First-principles data

We ran r2SCAN meta-GGA on orthorhombic PtY (Cmcm, orthorhombic) and found that its lowest ω<sub>opt</sub>(Γ) (< 0 if imaginary) is 75.98 cm-1, its e-ph coupling constant is 0.335 and its electron MFP at room temperature is 7.929 nm.
When tetragonal ReTa<sub>2</sub>W<sub>2</sub> (I4mm, tetragonal) is calculated with HSE06 hybrid DFT, the calculated bandgap energy is 0.00 eV.